Ni(tmeda)Cl2 + AlCl2 → Ni(tmeda)Cl + AlCl3 with each species adsorbed on Al/Ni-terminated NiAl(110), tmeda: tetramethylethylenediamine by r²SCAN+rVV10//rev-vdW-DF2 (remark: the same calculation in rev-vdW-DF2 missed its lab check; the saddle is only one stage's, and another may be higher; a lower minimum lies just before the saddle; DFT didn't follow the whole path) => reaction barrier referenced to the separately adsorbed reactants 0.41 eV
RuF2* + H* → RuF* + HF* on Ru/Si-terminated CsCl-type RuSi(110) by optB88-vdW//rev-vdW-DF2 (remark: the same calculation in rev-vdW-DF2 missed its lab check) => reaction barrier referenced to the separately adsorbed reactants 0.77 eV